{"compound": "CuGaO2", "space_group": "P3m1, no. 156", "method": "r2SCAN+D3(BJ)-ATM", "energy of formation [eV per atom]": -1.17}
{"compound": "ferruccite (NaBF4)", "space_group": "Cmcm", "method": "GGA-PBE", "remark": "doubtful: it includes the strain energy of another functional's geometry", "energy of formation [eV per atom]": -2.90, "expt.": "formation enthalpy -1774 kJ/mol, or -3.064 eV/atom (single crystal, 298 K)"}
{"compound": "W3MoS12", "space_group": "P4mm, no. 99", "method": "GGA-PBEsol", "energy of formation [eV per atom]": -0.04}
{"compound": "B-phase VO2", "method": "r2SCAN meta-GGA", "remark": "doubtful: it includes the strain energy of another functional's geometry", "energy of formation [eV per atom]": -2.67, "expt.": "V2O4 (alpha, P21/c): formation enthalpy -1427.2 kJ/mol, or -2.4653 eV/atom (298 K)"}